First-principles data

At the r2SCAN+D3(BJ)-ATM level, La4S2TeSeH4 [C2/m] (+2.4% biaxial strain in the (001) plane) shows a static relative permittivity of 16.1.
According to PET-OMat-S (machine-learned potential), ordered Mg0.5Zn0.5O [No. 123] (at 10 GPa) has a V/N of 9.4 Å³ per atom.
According to HISS+SOC, Ba2LiAuAs2 [P-6m2] (-1% biaxial strain in the (10-10) plane) has an E_strained − E_unstrained of 1.794 meV atom⁻¹ and an average in-plane stress (tensile positive) of -1.095 GPa.
According to DFT (PBEsol), Mg6NbV2Pb3 [No. 12] (on the lattice of Mg6Ti2NbPb3) has a frequency of the lowest Γ-point optical mode (negative values denote imaginary frequencies) of 60.17 cm-1.
According to HSE06 hybrid DFT, Cd3Hg2S2Te3 [Imm2] has an E_f of -0.49 eV per atom.
At the PBE0-1/3+SOC level, CsAuF6 [No. 166] shows a V/N of 19.6 Å³ per atom.
According to HSE06 hybrid DFT, Ta4VC2N3 [No. 156] has a computed E_gap of 0.00 eV.
According to rev-vdW-DF2, Ag3TaSSe3 [No. 160] (-1.5% biaxial strain in the (0001) plane) has a V/N of 29.1 Å³ per atom.